## MoGe2 (molybdenum germanide) (#180), in the TaGe2 lattice
SCAN results
theoretical bandgap: 0.00 eV
lab value: unstrained MoGe2 (phase not stated): band gap = 0 eV (metallic, no gap)

## MgMoN2 (magnesium molybdenum nitride) (#194)
HSE results
remark: doubtful: it includes the strain energy of another functional's geometry
formation enthalpy: -0.98 eV per atom

## Ag2CdSiSTe3 (#8)
r²SCAN results
CBM effective mass: 0.12 m0

## CoAg2Al2 intermetallic (#160), antiferromagnetic order between adjacent (11-20) planes
r²SCAN results
remark: doubtful: it includes the strain energy of another functional's geometry
relative energy (reference: run with ferromagnetic initial moments): 112.7 meV per Co atom